{"formula": "Al2Ga2GeO8", "sg": "Cm", "case": "+1% uniaxial strain along [001]", "xc": "PBEsol", "longest distance from O to its first shell of neighbours [Å]": 2.074, "mean transverse strain [%]": -0.349}
{"formula": "ordered Hf0.5Ti0.5O2", "sg": "Pmmn", "case": "at 2 GPa", "xc": "PBEsol", "longest distance from O to its first shell of neighbours [Å]": 2.007, "change in volume [%]": -1.071}
{"formula": "W2MoO9", "sg": "Cmmm", "case": "+0.75% uniaxial strain along [010]", "xc": "PBE", "longest distance from O to its first shell of neighbours [Å]": 1.928, "mean transverse strain [%]": -0.097}
{"formula": "ordered Hf0.5Zr0.5O2", "sg": "Pc", "case": "-1% biaxial strain in the (001) plane", "xc": "PBEsol", "longest distance from O to its first shell of neighbours [Å]": 2.238, "strain normal to the (001) plane [%]": 0.685}
{"formula": "Ge2HfO8Sn", "sg": "Cmm2", "case": "-2.4% biaxial strain in the (010) plane", "xc": "PBEsol", "longest distance from O to its first shell of neighbours [Å]": 2.057, "strain normal to the (010) plane [%]": 0.784}
{"formula": "O5SnW", "sg": "Pmma", "case": "-1.6% biaxial strain in the (001) plane", "xc": "rev-vdW-DF2", "longest distance from O to its first shell of neighbours [Å]": 2.181, "strain normal to the (001) plane [%]": 3.725}
{"formula": "Nb2O5", "sg": "P21/m", "case": "-2.4% uniaxial strain along [100]", "xc": "PBE+D3(BJ)", "longest distance from O to its first shell of neighbours [Å]": 2.196, "mean transverse strain [%]": 0.681}
{"formula": "O3RuSr", "sg": "Cmcm", "case": "at 20 GPa", "xc": "PBEsol", "longest distance from O to its first shell of neighbours [Å]": 1.991, "change in volume [%]": -9.244}
{"formula": "SiO2", "sg": "Ima2", "case": "+0.75% uniaxial strain along [100]", "xc": "PBEsol", "longest distance from O to its first shell of neighbours [Å]": 1.624, "mean transverse strain [%]": -0.336}
{"formula": "GeSi2O6", "sg": "C222", "case": "+1% uniaxial strain along [010]", "xc": "PBE", "longest distance from O to its first shell of neighbours [Å]": 1.760, "mean transverse strain [%]": -0.325}
{"formula": "HgO2Pt", "sg": "P21/c", "case": "-2% uniaxial strain along [010]", "xc": "PBEsol", "longest distance from O to its first shell of neighbours [Å]": 2.139, "mean transverse strain [%]": 0.797}
{"formula": "AuH2NaO2", "sg": "Pm", "case": "at 12 GPa", "xc": "PBEsol", "remark": "doubtful: the cell's symmetry or starting geometry may have kept it from a lower structure", "longest distance from O to its first shell of neighbours [Å]": 0.998, "change in volume [%]": -15.57}
{"formula": "K6O7Si2", "sg": "P21/c", "case": "+1.5% biaxial strain in the (100) plane", "xc": "r2SCAN", "longest distance from O to its first shell of neighbours [Å]": 1.687, "strain normal to the (100) plane [%]": -1.243}
{"formula": "beta′-MoO3", "sg": "P21/c", "case": "-0.5% biaxial strain in the (001) plane", "xc": "PBEsol", "longest distance from O to its first shell of neighbours [Å]": 1.898, "strain normal to the (001) plane [%]": 0.103}
{"formula": "HfO9Pb3Ti2", "sg": "Cmmm", "case": "at 4 GPa", "xc": "r2SCAN", "longest distance from O to its first shell of neighbours [Å]": 2.059, "change in volume [%]": -2.114}
{"formula": "Ba3O9Ti2Zr", "sg": "Pmm2", "xc": "PBEsol", "longest distance from O to its first shell of neighbours [Å]": 2.125}
{"formula": "HfO6Pb2Zr", "sg": "Pmm2", "xc": "PBE", "longest distance from O to its first shell of neighbours [Å]": 2.114}
{"formula": "O2PtS2Sr2", "sg": "Imm2", "case": "at 9 GPa", "xc": "PBE", "longest distance from O to its first shell of neighbours [Å]": 2.035, "change in volume [%]": -8.622}
{"formula": "HfNbO4", "sg": "Pmmn", "xc": "PBE", "longest distance from O to its first shell of neighbours [Å]": 2.064}
{"formula": "H2SeO4", "sg": "P212121", "case": "+1% uniaxial strain along [010]", "xc": "r2SCAN+D3(BJ)", "longest distance from O to its first shell of neighbours [Å]": 1.624, "mean transverse strain [%]": -0.145}
{"formula": "ferroelectric orthorhombic O2Zr", "case": "+1% biaxial strain in the (100) plane", "xc": "PBEsol", "longest distance from O to its first shell of neighbours [Å]": 2.267, "strain normal to the (100) plane [%]": -0.707}
{"formula": "AlGa2InO8Zn2", "sg": "Pm", "case": "-1% uniaxial strain along [100]", "xc": "PBEsol", "longest distance from O to its first shell of neighbours [Å]": 2.228, "mean transverse strain [%]": 0.372}
{"formula": "InO6Sc3", "sg": "Cm", "case": "+1.2% biaxial strain in the (010) plane", "xc": "PBE", "longest distance from O to its first shell of neighbours [Å]": 2.447, "strain normal to the (010) plane [%]": -0.696}
{"formula": "wolframite-type O4ScTa", "sg": "P2/c", "case": "+1.6% biaxial strain in the (100) plane", "xc": "PBEsol", "longest distance from O to its first shell of neighbours [Å]": 2.164, "strain normal to the (100) plane [%]": -1.789}